transition-state theory on RPBE//r2SCAN+rVV10 gives the reaction PH3(g) → PH2* + H* (dissociative adsorption) at the two atoms of one dimer (bare Si and bare Si) on clean Si(001)-2×1, calculated in a cell of four dimers (1.18 nm² cell) (remark: r2SCAN+rVV10 missed its lab check on barriers) a log10 of the rate constant in s⁻¹ from the adsorbed state at 1000 °C of 10.3.
transition-state theory on rev-vdW-DF2//r2SCAN+rVV10 gives the etch step *WF + *F → WF2(g) (the W is an adatom, and takes F from the terrace) on W(110) with a terrace F coverage of 3.5 nm⁻² (in-plane supercell area: 1.13 nm2) (remark: not checked against measurements; the products lie above the transition state) a base-10 logarithm of the rate constant over the barrier, in s⁻¹, at 25 °C of 2.3, a base-10 logarithm of the rate constant over the barrier, in s⁻¹, at 250 °C of 6.8 and a base-10 logarithm of the rate constant over the barrier, in s⁻¹, at 600 °C of 9.2.
transition-state theory on r2SCAN+rVV10 predicts that the reaction N-H* + WF6 → N-WF5* + HF (first ligand exchange) on AlN(10-10) with full NH2 coverage of the surface Al sites and full H coverage of the surface N sites (one per site) (0.93 nm² simulation cell) (remark: this method missed its lab check on barriers; other bonds change too) has a log10 of the rate constant in s⁻¹ from the adsorbed state at 100 °C of 2.6, a log10 of the rate constant in s⁻¹ from the adsorbed state at 200 °C of 4.9, a log10 of the rate constant in s⁻¹ from the adsorbed state at 300 °C of 6.4 and a log10 of the rate constant in s⁻¹ from the adsorbed state at 400 °C of 7.4.
transition-state theory on HSE06-D3(BJ)//r2SCAN+rVV10 predicts that the reaction O-H* + WF6 → O-WF5* + HF (first ligand exchange) on SiO2 (amorphous, OH coverage 4.1 nm⁻²) (computational cell spanning 1.45 nm^2) (remark: r2SCAN+rVV10 missed its lab check on barriers; one patch of a glass that a learned potential made; the products lie above the transition state) has a log10 of the rate constant (s⁻¹) for reaction from the adsorbed state at 300 °C of 5.4 and a log10 of the rate constant (s⁻¹) for reaction from the adsorbed state at 400 °C of 6.3.
transition-state theory on HSE06-D3(BJ)//r2SCAN+rVV10 predicts that the reaction Si2H6(g) → SiH3* + SiH3* (dissociative adsorption; SiH3 goes to the Si atom and SiH3 to the Sn atom) at the two atoms of one dimer (bare Si and bare Sn) on H/Si(001)-(2×1), H-covered everywhere but the reaction site (2.36 nm² simulation cell) (remark: r2SCAN+rVV10 missed its lab check on barriers; one fragment hasn't reached its own site) has a log10 of the rate constant in s⁻¹ from the adsorbed state at 800 °C of 10.3 and a log10 of the rate constant in s⁻¹ from the adsorbed state at 1000 °C of 10.6.
transition-state theory on r2SCAN+rVV10 gives the reaction Zn (adatom) + In (top layer) → Zn (top layer) + In (adatom) (an adatom's exchange into the top layer) on adsorbate-free InN(10-10) (1.61 nm² simulation cell) (remark: not checked against measurements) a log k (base 10, s⁻¹), 400 °C of 6.2, a log k (base 10, s⁻¹), 550 °C of 7.4 and a log k (base 10, s⁻¹), 700 °C of 8.3.
transition-state theory on r2SCAN+rVV10 predicts that the reaction H* + H* → H2(g) (recombinative desorption) at neighbouring atoms of two dimers in one row (Si-H and Si-H) on otherwise clean (2×1)-Si(001) with a lone Ge atom right below the active site (2.36 nm² simulation cell) (remark: this method missed its lab check on barriers; a bare dimer is flat rather than buckled in some state) has a log k (base 10, s⁻¹), 400 °C of -2.4, a log k (base 10, s⁻¹), 600 °C of 1.4, a log k (base 10, s⁻¹), 800 °C of 3.8 and a log k (base 10, s⁻¹), 1000 °C of 5.4.
transition-state theory on ωB97M-V//r2SCAN+rVV10 predicts that the reaction Mg(C5H5)2(g) + H* → MgC5H5* + C5H6(g) (exchange with a surface group; the molecule's C atom bonds to the surface group's H atom, and the rest of the molecule stays on the surface) at a surface N adatom on H-covered 2×2 Al0.25Ga0.75N(0001) with adsorbed N adatoms (1.04 nm² simulation cell) (remark: not checked against measurements; a higher saddle may lie on the way; one random arrangement of the alloy; the products lie above the transition state; the saddle covers only a later part of the step) has a log10 of the rate constant in s⁻¹ from the start of the path at 700 °C of 5.1, a log10 of the rate constant in s⁻¹ from the start of the path at 900 °C of 6.5 and a log10 of the rate constant in s⁻¹ from the start of the path at 1100 °C of 7.4.
transition-state theory on rev-vdW-DF2//r2SCAN+rVV10 gives the reaction O-H* + O-GaEt2* → (O)2GaEt* + C2H6 (later ligand exchange; following O-H* + GaEt3 → O-GaEt2* + C2H6; the grafted Ga is bonded to one O and one OH of the surface) on hydroxylated α-Al2O3(0001), with 15.3 bridging OH per nm² (1.37 nm² cell) (remark: r2SCAN+rVV10 missed its lab check on barriers) a log k (base 10, s⁻¹), 100 °C of 0.7, a log k (base 10, s⁻¹), 200 °C of 3.2, a log k (base 10, s⁻¹), 300 °C of 4.9 and a log k (base 10, s⁻¹), 400 °C of 6.0.
transition-state theory on HSE06-D3(BJ)//r2SCAN+rVV10 predicts that the etch step (*Ge)2(*GeH)GeH + HF(g) + HF(g) → (*Ge)2(*GeH)GeF + HF(g) + H2(g) (HF replacing H, with a second HF as the proton's relay) on H-terminated Ge(100)-(2×1) (one H per dimer atom) (lateral cell size: 1.28 nm²) (remark: r2SCAN+rVV10 missed its lab check on barriers) has a log10 of the rate constant in s⁻¹ for reaction from the adsorbed state at 25 °C of -7.5, a log10 of the rate constant in s⁻¹ for reaction from the adsorbed state at 250 °C of 1.1 and a log10 of the rate constant in s⁻¹ for reaction from the adsorbed state at 600 °C of 5.6.
transition-state theory on RPBE//r2SCAN+rVV10 gives the reaction H* + H* → H2(g) (recombinative desorption) at two top atoms that surface each other across a trough (Ge-H and Sn-H) on hydrogen-terminated Ge(110) surface (1.36 nm² simulation cell) (remark: r2SCAN+rVV10 missed its lab check on barriers) a log k (base 10, s⁻¹), 300 °C of 5.7, a log k (base 10, s⁻¹), 400 °C of 7.1 and a log k (base 10, s⁻¹), 500 °C of 8.0.
transition-state theory on RPBE//r2SCAN+rVV10 gives the reaction Br* + H* → HBr (ligand's removal by adsorbed hydrogen; following HBr → Br* + H*) on clean Ir(111) (1.02 nm² simulation cell) (remark: not checked against measurements; the products lie above the transition state) a log k (base 10, s⁻¹), 100 °C of -2.3, a log k (base 10, s⁻¹), 200 °C of 1.1, a log k (base 10, s⁻¹), 300 °C of 3.3 and a log k (base 10, s⁻¹), 400 °C of 4.8.